HSE06 gives triclinic intermetallic Ni2Pd2Au3In2 (P1) (Cm order) an electronic DOS in a window of about ±0.4 eV centered on the Fermi energy of 0.333 states/eV per atom.
r²SCAN predicts that TiRuAl (Amm2) (+1.5% uniaxial strain along [001]) has an electronic DOS in a window of about ±0.4 eV centered on the Fermi energy of 0.931 states/eV per atom, an energy relative to the unstrained structure of 1.881 meV per atom and a longitudinal stress in uniaxial tension (+) or compression (−) of 2.799 GPa.
BLYP gives monoclinic La4ZnCd2HgSi4 (C2) (at 3 GPa) an electronic DOS in a window of about ±0.4 eV centered on the Fermi energy of 0.627 states/eV per atom.
r²SCAN gives rhombohedral Ge3Sc2Se3Te3 (R3m) (+3.6% biaxial strain in the (0001) plane) an electronic DOS in a window of about ±0.4 eV centered on the Fermi energy of 0.272 states/eV per atom.
SG4 predicts that MoPtB2 (Pnma) has an electronic DOS in a window of about ±0.4 eV centered on the Fermi energy of 0.276 states/eV per atom.
PBEsol predicts that V5W3Pd4 (I4mm) (I4mm order with 33% unlike pairs) has an electronic DOS in a window of about ±0.4 eV centered on the Fermi energy of 0.820 states/eV per atom and an E_rel (reference: I4mm ordering, 50% unlike pairs) of -27.45 meV per atom.
r²SCAN gives Zn9Se8 (Fm-3m) an electronic DOS in a window of about ±0.4 eV centered on the Fermi energy of 0.181 states/eV per atom.
HSE06 gives orthorhombic tantalum platinum silicide (TaPtSi) (Pnma) (+1.5% biaxial strain in the (001) plane) an electronic DOS in a window of about ±0.4 eV centered on the Fermi energy of 0.383 states/eV per atom, an energy relative to the unstrained structure of 7.196 meV per atom and an average in-plane normal stress (+ tensile, − compressive) of 5.233 GPa.